Calculated properties

gaseous InMe2(SiMe3), name: dimethyl(trimethylsilyl)indium by ωB97X-D3(BJ) -> Hirshfeld charge on the In atom 0.47 e, Hirshfeld charge on each methyl ligand -0.21 e, Hirshfeld charge on the trimethylsilyl ligand -0.05 e
gaseous InCl2(NSi2H6)⁻, doublet, anion of: dichloro(disilylamido)indium by ωB97X-D3(BJ) -> Hirshfeld charge on the In atom 0.33 e, Hirshfeld charge on each Cl atom -0.38 e, Hirshfeld charge on the disilylamido ligand -0.56 e, Hirshfeld spin population on the In atom 0.69, Hirshfeld spin population on each Cl atom 0.10, Hirshfeld spin population on the disilylamido ligand 0.11